{"compound": "Au", "space_group": "Fm-3m, No. 225", "system": "molybdenum diffusion by exchange with a vacancy, Au-site substitutional–vacancy pair, vacancy also on the Au site", "method": "PBEsol on r2SCAN geometries", "remark": "the same calculation in r2SCAN missed its lab check on differences between solutes", "activation energy of diffusion with equilibrium vacancies [eV]": 2.22, "activation energy of diffusion at a fixed vacancy concentration [eV]": 1.57}